First-principles data

According to DFT (r2SCAN), Co₂Ni (Cmcm) has a net moment of 1.44 μB per atom.